formula	space group	case	method	remark	result
Ba4ZnO	P4/nmm	-	r2SCAN	the magnetic order is undecided	magnetic moment 0.03 μ_B/atom
Mn2FeRh3	P-3m1	(10-12) surface	r2SCAN	-	surface energy per unit area 2.17 J/m^2
monoclinic Co2PtGe4As2 (010)	P21/c, no. 14	-	r2SCAN	-	surface energy per unit area 1.13 J/m^2
double perovskite Sr2CdWO6	P21/c, no. 14	-	r2SCAN+rVV10	-	mass density 6.97 g/cm3; energy above the convex hull of competing phases -10 meV/atom; atomization energy per atom 5.76 eV per atom
rhombohedral Co3Cu	R-3m, no. 166	-	r2SCAN	-	E_f 0.04 eV per atom
monoclinic Sn2Cl3F5	C2/c, no. 15	-	r2SCAN	-	magnetic moment 0.00 μ_B/atom
monoclinic Hf3Ti3C2N3	Cm, no. 8	Cu as a dilute alloying solute	r2SCAN	-	enthalpy of solution of Cu 2.79 eV; Cu solution enthalpy at saturation 2.89 eV; misfit volume of Cu 10.4 Å³
tetragonal scheelite BiVO4 (001)	I41/a, no. 88	-	r2SCAN+U	-	surface energy per unit area 0.43 J/m^2